## SrFe4As12 (Im-3)
r2SCAN results
volume: 17.1 Å³ per atom

## KFeNpN₃ (P1̄)
HSE06 results
calculated band gap: 0.98 eV

## NaFeNbS₃ (P2₁/m)
HSE06 results
calculated band gap: 0.82 eV

## TaV₂Ga₂ (P4/mbm)
r2SCAN results
sizes of spin moments (with spin-orbit coupling, V): 0.72 μB

## BaPbTc₂O₈ (C2/m)
r2SCAN results
nearest neighbours (Tc–O): 1.76 Å
nearest neighbours (Pb–O): 2.51 Å
nearest neighbours (Ba–O): 2.71 Å

## Mg₁₄ZnVO₁₆ (P4/mmm)
r2SCAN+U results
nearest neighbours (Mg–O): 2.07 Å
nearest neighbours (V–O): 2.11 Å
nearest neighbours (Zn–O): 2.11 Å

## HfZrPt₄Al₂ (P6̄m2)
r2SCAN results
mean Bader basin volume (Hf): 13.0 Å³
mean Bader basin volume (Zr): 13.0 Å³
mean Bader basin volume (Pt): 24.5 Å³
mean Bader basin volume (Al): 6.2 Å³

## LiMnBr₃ (P2₁/m)
r2SCAN+U+rVV10 results
electron mass (along b): 0.96 m_e
electron mass (at 3° from c): 9.5 m_e
electron mass (at 3° from the normal to the bc plane): 15 m_e

## CrPd₅Cu₄ (P4/mmm)
r2SCAN results
elastic constant (C11): 187 GPa
elastic constant (C12): 151 GPa
elastic constant (C13): 161 GPa
elastic constant (C33): 182 GPa
elastic constant (C44): 108 GPa
elastic constant (C66): 98.2 GPa

## BaGd2ZnO5 (Pnma)
HSE06 results
calculated band gap: 4.57 eV

## Ag7Zn3Al2 (P-1)
r2SCAN results
resistivity times mean free path along worst axis: 16.7 ×10⁻¹⁶ Ω m²

## C₅H₄O₂N₂ (P2₁/m)
r2SCAN+rVV10 results
bulk over shear modulus: 1.82
longitudinal sound speed: 4.74 km/s
transverse sound speed: 2.67 km/s
mean sound speed: 2.97 km/s
Debye temperature: 420 K
minimum lattice thermal conductivity: 1.3 W/(m K)